Computed values

With ωB97X-D3(BJ), we obtain for the bimolecular gas-phase exchange Nb(CH3)3Cl2 + BH3 → NbH(CH3)2Cl2 + BH2CH3 a Nb–C bond distance (reacting bond, first reactant) of 2.13 angstrom, a Mayer bond order in reactant 1 of the Nb–C bond involved in the reaction of 1.13, a Hirshfeld stockholder charge of the first reactant's niobium atom of 0.79 e, a length of the boron–hydrogen bond that reacts in the second reactant of 1.20 angstrom, a Mayer bond order in reactant 2 of the B–H bond involved in the reaction of 0.98 and a Hirshfeld charge at the B center of the second reactant of 0.18 e.

With ωB97X-D3(BJ), we obtain for the entrance-channel complex of the gas-phase Nb(CH3)3Cl2 + N2H4 → Nb(NH2NH)(CH3)2Cl2 + CH4 protolysis (singlet state) a d(Nb–C) for the bond broken by the reaction of 2.23 angstrom, a Mayer bond order of the reaction's scissile Nb–C bond of 0.99, a d(H–N) for the bond broken by the reaction of 1.01 angstrom, a Mayer bond order of the reaction's scissile H–N bond of 0.93, a Nb-N internuclear distance for the bond formed in going from reactants to products of 2.27 angstrom and a Mayer bond index of the Nb-N bond that the reaction creates of 0.81.